DFT results

With the Bethe-Salpeter equation for an X-ray absorption spectrum (on r2SCAN's bands), we obtain for NH3F (R-3m, rhombohedral) a cross-section at the first peak of the N K edge by the Bethe-Salpeter equation of 5.590 Mb.
Calculations on Nb2In7C (R-3m) with r²SCAN yield a net moment of 0.00 μB/atom.